Simulation summary

crystal, symmetry, system, method, remark, result, observed
chalcopyrite ZnSiP2, I-42d, -, DD-r2SCANH, -, calculated largest Eg near the Fermi energy 2.013 eV; calculated occupied-unoccupied gap 2.013 eV, band gap = 2.1 eV (chalcopyrite)
AgNCO, P21/m, "Se substituting for N, 1 in 12", r2SCAN+rVV10, -, calculated largest Eg near the Fermi energy 2.220 eV; calculated occupied-unoccupied gap 0.561 eV, -
β-Y2Si2O7, -, -, DD-RSH-CAM, -, calculated largest Eg near the Fermi energy 8.759 eV; calculated occupied-unoccupied gap 8.759 eV, -
strontium calcium gallium oxide (SrCaGa4O8), #44, "neutral antisite strontium on the gallium sublattice (Sr_Ga), calculated in a cell of 28 atoms", DFT (PBEsol), -, calculated largest Eg near the Fermi energy 2.889 eV; calculated occupied-unoccupied gap 0.020 eV, -
melilite-type Ba2FeGe2O7, -, "neutral missing oxygen atom (v_O) (next to 1 Ge), calculated in a cell of 48 atoms", HSE06 hybrid DFT, doubtful, calculated largest Eg near the Fermi energy 2.301 eV, -
sodium palladium sulfide (Na2PdS2), #36, "calcium-on-sodium substitution (Ca_Na) (7-fold site), 1 out of 12", HSE06 hybrid DFT, -, calculated largest Eg near the Fermi energy 1.883 eV; calculated occupied-unoccupied gap 0.000 eV, -
barium strontium calcium telluride (Ba2SrCaTe4), #10, "arsenic-on-tellurium substitution (As_Te) (next to 3 Ba, 2 Ca and 1 Sr), doped with 6.25% arsenic", MN15, -, calculated largest Eg near the Fermi energy 1.348 eV; calculated occupied-unoccupied gap 0.000 eV; net μ_spin per cell 1 Bohr magnetons; maximum local spin moment 0.391 Bohr magnetons, -
ScTlTe2, R-3m, "Br substituting for Te, 1 in 14", HSE06 hybrid DFT, -, calculated largest Eg near the Fermi energy 0.886 eV; calculated occupied-unoccupied gap 0.000 eV, -
YSeF, #187, -, HSE06 hybrid DFT, -, calculated largest Eg near the Fermi energy 2.319 eV; calculated occupied-unoccupied gap 2.319 eV, -
corundum-type In2O3, R-3c, "H substituting for O, 1 in 24", DFT (PBEsol), -, calculated largest Eg near the Fermi energy 1.519 eV; calculated occupied-unoccupied gap 0.000 eV, "undoped In2O3 (corundum (α), R-3c): optical gap = 3.7 eV"
β-NaFeO2-type MgSiN2, -, "antimony-on-magnesium substitution (Sb_Mg), 1 out of 8", v2-sregTM, -, calculated largest Eg near the Fermi energy 0.976 eV; calculated occupied-unoccupied gap 0.394 eV, undoped MgSiN2 (Pna21): band gap = 5.6 eV (X-ray emission and absorption)
CaHfGeO5, #15, "nitrogen-on-oxygen substitution (N_O) (site 1 of 3), 1 out of 20", HSE06 hybrid DFT, -, calculated largest Eg near the Fermi energy 2.989 eV; calculated occupied-unoccupied gap 2.989 eV; net μ_spin per cell 1 Bohr magnetons; maximum local spin moment 0.717 Bohr magnetons, -
Al6As5Sb, #25, "neutral missing aluminum atom (v_Al) (site 3 of 4), calculated in a cell of 72 atoms", r2SCAN meta-GGA, -, calculated largest Eg near the Fermi energy 1.243 eV; calculated occupied-unoccupied gap 0.000 eV, -
Ga3Al3P4Sb2, #8, "indium-on-aluminum substitution (In_Al) (site 1 of 3), 1 out of 9", HSE06 hybrid DFT, -, calculated largest Eg near the Fermi energy 1.506 eV; calculated occupied-unoccupied gap 1.506 eV, -
ZnAt2, #122, "neutral oxygen interstitial (O_i), calculated in a cell of 30 atoms", r2SCAN meta-GGA, -, calculated largest Eg near the Fermi energy 1.569 eV; calculated occupied-unoccupied gap 1.569 eV, -
K2HgSeTe, #11, "sulfur-on-selenium substitution (S_Se), 1 out of 6", r2SCAN meta-GGA, -, calculated largest Eg near the Fermi energy 1.087 eV; calculated occupied-unoccupied gap 1.087 eV, -